First-principles data

GaInO4Zn (space group P2/m), point defect Sc_Ga, cation-ordered supercell, global-minimum configuration found per charge state
functional: DFT (r2SCAN)
remark: not checked against measurements
relaxation volume ΔV_rel of the 0 charge state: 6.0 Å³
slope of the defect formation energy versus biaxial strain in the (001) plane (tensile positive) for charge state 0: -36 meV/%
∂E_form/∂ε for [100] uniaxial loading with free lateral relaxation, tensile strain positive, charge 0: 1 meV/%

gas-phase reaction YCl3(C2H4) → YCl3 + C2H4
functional: PBE0-D3(BJ)
Y-C bond length to the leaving ligand in the reactant: 2.846 Å
summed Wiberg-Mayer bond order to the departing ligand: 0.30
sum of Bader atomic charges over the leaving ligand in the reactant: 0.06 e
D_e to unrelaxed fragments: 84 kJ mol⁻¹

gaseous SnF4⁺, doublet, cation of: tin tetrafluoride
functional: ωB97X-D3(BJ)
Hirshfeld charge on Sn: 1.25 e
lowest net atomic charge on F from Hirshfeld population analysis: -0.14 e
max. Hirshfeld charge on one F atom: 0.02 e
Hirshfeld spin population ρ_spin(Sn): -0.01
lowest Hirshfeld spin population among the fluorine atoms: -0.01
max. Hirshfeld spin on any one F atom: 0.51

diffusion of subsurface N toward the W(110) surface, N areal density 1.8 nm⁻², from the energetically preferred site 2.15–4.3 Å below the surface to that in the top 2.15 Å
functional: RPBE on rescaled rev-vdW-DF2 geometries
overall ΔE‡ (no ZPE correction): 1.02 eV